Computed values

Formula, Space group, Case, Functional, Result
manganese(II) aluminate spinel, No. 227, "temperature: 300, grain: 20", Boltzmann equation in the hybrid HSE06, "phonon ⟨Γ/ω⟩ at 300 K (HSE06, BTE) 1.10 %; off-diagonal fraction κ_OD/κ_L at 300 K from phonon Boltzmann transport at the HSE06 level 3.63 %"
MnPdPt₂O₆, No. 65, temperature: 300, Boltzmann equation in the hybrid HSE06, "phonon ⟨Γ/ω⟩ at 300 K (HSE06, BTE) 0.90 %; off-diagonal fraction κ_OD/κ_L at 300 K from phonon Boltzmann transport at the HSE06 level 0.61 %"
Mg₂TaVO₆, No. 146, "temperature: 300, grain: 50", Boltzmann equation in the hybrid HSE06, "phonon ⟨Γ/ω⟩ at 300 K (HSE06, BTE) 3.20 %; off-diagonal fraction κ_OD/κ_L at 300 K from phonon Boltzmann transport at the HSE06 level 13.36 %"
PbCdSiS₄, No. 40, temperature: 300, Boltzmann equation in the hybrid HSE06, "phonon ⟨Γ/ω⟩ at 300 K (HSE06, BTE) 8.73 %"
Cs₈TlPb₆BiO₁₂, No. 146, temperature: 300, Boltzmann equation in the hybrid HSE06, "phonon ⟨Γ/ω⟩ at 300 K (HSE06, BTE) 10.14 %"
Ge2SiAs, R-3m, temperature: 300, Boltzmann equation in the hybrid HSE06+D3, "phonon ⟨Γ/ω⟩ at 300 K (HSE06, BTE) 0.28 %; off-diagonal fraction κ_OD/κ_L at 300 K from phonon Boltzmann transport at the HSE06 level 0.71 %"
PaMnCSb, No. 129, temperature: 300, Boltzmann equation in the hybrid HSE06, "phonon ⟨Γ/ω⟩ at 300 K (HSE06, BTE) 1.09 %; off-diagonal fraction κ_OD/κ_L at 300 K from phonon Boltzmann transport at the HSE06 level 1.26 %"
Cs₂I₄O₁₁, No. 4, temperature: 300, Boltzmann equation in the hybrid HSE06, "phonon ⟨Γ/ω⟩ at 300 K (HSE06, BTE) 8.68 %"